First-principles data

According to HSE, a complex of a missing N atom and an interstitial H atom (V(N)–Hᵢ) in h-boron nitride (P6₃/mmc) (at the measured lattice, charge +1, spin 1/2, about Cs symmetry, nucleus: B with 3 N at 1.42 to 1.45 Å, 2.5 Å from the atom with the most spin) (remark: this charge is never the stable one) has a boron-11 quadrupole coupling constant (QCC) of 3.73 MHz, a η_Q of 0.24, a spin density integrated over the atom's Voronoi cell of 0.007 electrons, a site-projected net spin of s character (PAW sphere) of 0.005 electrons and a spin-up minus spin-down p occupation in the atom's PAW sphere of 0.003 electrons.